First-principles data

## Ru2MgBa3O9 (space group P63/mmc), 300 K
DFT-r2SCAN results
Λ_median of heat-carrying phonons: 28 nm
median speed of heat-carrying phonons: 2.7 km/s
thermal-conductivity-weighted median phonon lifetime: 11 ps

## half-Heusler NiDySb, 300 K
DFT-r2SCAN results
Λ_median of heat-carrying phonons: 31 nm
median speed of heat-carrying phonons: 2.4 km/s
thermal-conductivity-weighted median phonon lifetime: 14 ps